At the r²SCAN level, LaAgC (C2/m) shows an electrons per atom (filled shells, C 2p) of 3.0 and a band centre from the Fermi level (filled shells, C 2p) of -4.26 eV.
According to r²SCAN, LaMn4Ga8 (I4/mmm) has an electrons per atom (filled shells, Ga 4s) of 1.1, a band centre from the Fermi level (filled shells, Ga 4s) of -6.62 eV, an electrons per atom (filled shells, Ga 4p) of 2.2 and a band centre from the Fermi level (filled shells, Ga 4p) of -3.79 eV.
According to r2SCAN+rVV10, ordered GeSe0.25S0.75 (P-1) has an electrons per atom (filled shells, Ge 4s) of 1.8, a band centre from the valence band top (filled shells, Ge 4s) of -6.83 eV, an electrons per atom (filled shells, Ge 4p) of 2.0, an electrons per atom (filled shells, Se 4p) of 4.3, a band centre from the valence band top (filled shells, Se 4p) of -3.17 eV and an electrons per atom (filled shells, S 3p) of 4.4.
According to r2SCAN+rVV10, Y4InTe2Se (P2/m) has an electrons per atom (filled shells, Te 5s) of 1.6, a band centre from the Fermi level (filled shells, Te 5s) of -12.59 eV, an electrons per atom (filled shells, Te 5p) of 4.5, a band centre from the Fermi level (filled shells, Te 5p) of -4.22 eV, an electrons per atom (filled shells, Se 4p) of 4.6 and a band centre from the Fermi level (filled shells, Se 4p) of -4.87 eV.
According to r²SCAN, Gd2Re3Si5 (P4/mnc) has an electrons per atom (filled shells, Si 3p) of 2.7 and a band centre from the Fermi level (filled shells, Si 3p) of -4.04 eV.
At the r2SCAN+U+rVV10 level, CsTlMnBr4 (P21/m) shows an electrons per atom (filled shells, Cs 5p) of 6.0, a band centre from the valence band top (filled shells, Cs 5p) of -7.08 eV, an electrons per atom (filled shells, Tl 6s) of 2.0, a band centre from the valence band top (filled shells, Tl 6s) of -3.58 eV, an electrons per atom (filled shells, Tl 6p) of 0.8 and an electrons per atom (filled shells, Mn 3d) of 5.2.
At the r²SCAN level, EuRhAl4Si2 (P4/mmm) shows an electrons per atom (filled shells, Eu 5d) of 1.9, a band centre from the Fermi level (filled shells, Eu 5d) of -3.80 eV, an electrons per atom (filled shells, Eu 4f) of 6.8, a band centre from the Fermi level (filled shells, Eu 4f) of -0.59 eV, an electrons per atom (filled shells, Rh 4d) of 8.6 and a band centre from the Fermi level (filled shells, Rh 4d) of -3.48 eV.
According to r2SCAN+rVV10, RbRuH2Cl8 (P-1) has an electrons per atom (filled shells, Rb 4p) of 6.0, a band centre from the valence band top (filled shells, Rb 4p) of -8.65 eV, an electrons per atom (filled shells, Ru 4d) of 6.0, a band centre from the valence band top (filled shells, Ru 4d) of -3.58 eV, an electrons per atom (filled shells, H 1s) of 0.4 and a band centre from the valence band top (filled shells, H 1s) of -5.11 eV.
At the r²SCAN level, YScMgZn (P4mm) shows an electrons per atom (filled shells, Y 4d) of 2.5, a band centre from the Fermi level (filled shells, Y 4d) of -1.40 eV, an electrons per atom (filled shells, Sc 3d) of 2.1, a band centre from the Fermi level (filled shells, Sc 3d) of -1.23 eV, an electrons per atom (filled shells, Zn 3d) of 9.9 and a band centre from the Fermi level (filled shells, Zn 3d) of -7.17 eV.
At the r2SCAN+rVV10 level, ordered Rb0.375K0.5Li0.125Cl (C2/m) shows an electrons per atom (filled shells, Rb 4p) of 6.0, a band centre from the valence band top (filled shells, Rb 4p) of -8.09 eV, an electrons per atom (filled shells, K 3p) of 6.0, a band centre from the valence band top (filled shells, K 3p) of -10.90 eV, an electrons per atom (filled shells, Cl 3p) of 5.8 and a band centre from the valence band top (filled shells, Cl 3p) of -0.46 eV.
According to r²SCAN, aluminogermanate sodalite Li4Al3Ge3O12Cl has an electrons per atom (filled shells, Al 3p) of 0.7, a band centre from the valence band top (filled shells, Al 3p) of -2.90 eV, an electrons per atom (filled shells, Ge 4s) of 0.5, a band centre from the valence band top (filled shells, Ge 4s) of -6.66 eV, an electrons per atom (filled shells, Ge 4p) of 1.0 and a band centre from the valence band top (filled shells, Ge 4p) of -3.65 eV.
According to r²SCAN, Ca2TaPt3Ge4 (P-4m2) has an electrons per atom (filled shells, Ge 4p) of 3.1 and a band centre from the Fermi level (filled shells, Ge 4p) of -3.62 eV.
At the r2SCAN+rVV10 level, In2USnCl8 (P-1) shows an electrons per atom (filled shells, Sn 5s) of 1.9, a band centre from the valence band top (filled shells, Sn 5s) of -5.03 eV, an electrons per atom (filled shells, Sn 5p) of 1.3, an electrons per atom (filled shells, Cl 3p) of 5.3 and a band centre from the valence band top (filled shells, Cl 3p) of -3.23 eV.
According to r²SCAN, TaCrB2 (Amm2) has an electrons per atom (filled shells, Ta 5d) of 3.9, a band centre from the Fermi level (filled shells, Ta 5d) of -3.91 eV, an electrons per atom (filled shells, Cr 3d) of 5.1, a band centre from the Fermi level (filled shells, Cr 3d) of -2.64 eV, an electrons per atom (filled shells, B 2p) of 2.5 and a band centre from the Fermi level (filled shells, B 2p) of -5.20 eV.
According to r²SCAN, TiNb3Cr8 (P3m1) has an electrons per atom (filled shells, Ti 3d) of 2.7, a band centre from the Fermi level (filled shells, Ti 3d) of -1.77 eV, an electrons per atom (filled shells, Nb 4d) of 4.2, a band centre from the Fermi level (filled shells, Nb 4d) of -2.33 eV, an electrons per atom (filled shells, Cr 3d) of 5.2 and a band centre from the Fermi level (filled shells, Cr 3d) of -2.03 eV.
At the r2SCAN+U level, CaNi3(P2O7)2 (P21/c) shows an electrons per atom (filled shells, Ni 3d) of 8.2, a band centre from the valence band top (filled shells, Ni 3d) of -2.32 eV, an electrons per atom (filled shells, P 3p) of 1.1, a band centre from the valence band top (filled shells, P 3p) of -5.67 eV, an electrons per atom (filled shells, O 2p) of 5.1 and a band centre from the valence band top (filled shells, O 2p) of -3.31 eV.